First-principles data

The Vac_Al–Cl_O pair in sapphire (aluminum oxide) (charge -2) was studied in r2SCAN, where its Bader charge of O (mean over 4 atoms 2.3 Å from the defect's centre) equals -1.64 e, its Bader charge of Al (one atom 2.4 Å from the defect's centre) equals 2.50 e, its Bader charge of Al (one atom 2.7 Å from the defect's centre) equals 2.49 e, its Bader charge of Al (one atom 2.8 Å from the defect's centre) equals 2.51 e, its Bader charge of O (one atom 2.8 Å from the defect's centre) equals -1.64 e and its Bader charge of O (one atom 2.9 Å from the defect's centre) equals -1.67 e.
The Agᵢ defect in monoclinic hafnia (No. 14) (charge +1) was studied in r2SCAN, where its Bader charge of O (one atom 4.4 Å from the defect's centre) equals -1.34 e.
A surface O atom (bonded to 2 Zn, and to Hf of the adsorbate; 0.1 Å below the adsorbate-free surface's top heavy atom) beside the adsorbed product of the step HfCl3* → HfCl2* + Cl* (earlier: HfCl4 dissociates at its bond to Cl) on bare wurtzite ZnO(10-10) (coverage 0.75 per nm²) was studied in r²SCAN on r²SCAN+rVV10 geometries (remark: the product may have lower forms), where its Bader charge of O (ground state) equals -1.24 e and its Bader charge of O (with the core hole, counting its charge) equals -0.76 e.
Within r²SCAN on r²SCAN+rVV10 geometries, an O atom (in CO; bonded to C) of reacted Ni(CO)4 (split into C3NiO3 (on Al and Ni) and CO (on Ni)) on clean NiAl(110) surface (coverage 1.08 per nm²) (remark: other products may be lower) is found to have a Bader charge of O (ground state) of -1.13 e, a Bader charge of O (with the core hole, counting its charge) of -0.71 e and an adsorbate's gain of Bader electrons with the core hole (which overstates the charge transfer) of 1.03.